First-principles data

We ran r2SCAN with spin–orbit coupling on MgThUO6 (P-31c) and found that its spin-splitting energy ΔE (VB) is 0.00 meV, its spin-splitting parameter α of the valence band is 0.00 eV Å, its energy separation of the spin-split conduction bands is 0.00 meV and its k-linear conduction-band spin-splitting coefficient is 0.00 eV Å.
We ran r2SCAN+U on rhombohedral Ba2La2CoW2O12 (No. 166) and found that its Bader volume averaged over Ba sites is 21.8 Å³, its Bader volume averaged over La sites is 17.9 Å³, its Bader volume averaged over Co sites is 8.4 Å³, its Bader volume averaged over W sites is 8.4 Å³ and its Bader volume averaged over O sites is 12.5 Å³.